Compound & Space group & Theory & Energy of formation [eV/atom] \\
\hline
Ga$_2$SeS$_2$ & R3m, no. 160 & HSE06+D3 & -0.72 \\